Calculated properties

DFT (PBEsol) predicts that orthorhombic HfTi$_{2}$CN$_{2}$ [Imm2] (under uniaxial strain of +0.5% in the [100] direction) has a density of states within about 0.2 eV of the Fermi level of 0.361 states/eV per atom, an energy relative to the unstrained cell of 0.348 meV/atom and a uniaxial stress, positive in tension of 2.184 GPa.
optB86b-vdW gives tetragonal ScYN$_{2}$ [P4/mmm] (under uniaxial strain of +0.8% in the [110] direction) an energy relative to the unstrained cell of 0.783 meV/atom and a uniaxial stress, positive in tension of 2.551 GPa.
DFT (PBE) predicts that trigonal Fe$_{2}$Mn [P$\bar{3}$m1] has a lattice constant a of 4.012 Å, a lattice constant c of 2.427 Å, a density of 8.178 g/cm³, a mean distance to the nearest neighbour of 2.427 Å, a shortest distance from Mn to its first shell of neighbours of 2.427 Å and a longest distance from Mn to its first shell of neighbours of 2.455 Å.
DFT (r2SCAN) predicts that MgZn2HgSe4 [Pmm2] (+1% biaxial strain in the (001) plane) (remark: without LO-TO splitting) has a highest zone-center phonon frequency of 304 cm⁻¹.